Computed values

Calculations on SrNiH6 (strontium nickel hydride) (R-3m) with MACE-MPA-0 (machine-learned potential) yield a Voigt–Reuss–Hill shear modulus of 24.25 GPa, an E_VRH of 61.53 GPa, a stiffness matrix element C11 of 90.41 GPa, a stiffness matrix element C12 of 32.92 GPa, a stiffness matrix element C13 of 27.35 GPa and a stiffness matrix element C33 of 55.89 GPa. Calculations on BGa2InPSb3 (Cm) with PET-OMAD-S (machine-learned potential) yield a Voigt–Reuss–Hill shear modulus of 25.82 GPa, an E_VRH of 67.18 GPa, a polycrystalline Poisson's ratio ν (Hill average) of 0.301, a H_V (empirical estimate) of 3.899 GPa, an aggregate compressional wave velocity V_P of 4.044 km s⁻¹ and a polycrystalline transverse sound velocity of 2.158 km s⁻¹.